Simulation summary

When Sn3GeS4Se2Te2 (space group Cm) is calculated with r²SCAN+D3(BJ), the average nearest-neighbor distance around Ge (CN = 6) is 2.791 Å and the average nearest-neighbor distance around Sn (CN = 6) is 2.695 Å.